DFT results

crystal	system	theory	remark	⁷¹Ga NMR quadrupolar coupling parameter C_Q [MHz]	asymmetry η_Q of the quadrupole coupling tensor
glassy InGaZnO₄	Ga atom (bonded to 5 O; to 6 O without the defect; 3.40 Å from the defect) at interstitial H (charge +1; as a hydroxyl; nearest metals Zn at 2.2 Å, Zn at 2.4 Å, Zn at 2.7 Å, In at 2.7 Å and In at 2.9 Å)	r²SCAN	such values missed their lab check; a learned potential made the glass; the sign means little, as η is near 1	16.6	0.95